First-principles data

| compound | symmetry | functional | remark | energy relative to the composition-weighted average of Cs3TeF and Cs3SF in their Pm-3m forms [meV/atom] |
|---|---|---|---|---|
| Cs6TeSF2 | No. 225 | SevenNet-0+D3(BJ) (machine-learned potential) | doubtful: the cell and its end members may not have kept one structure | 5.784 |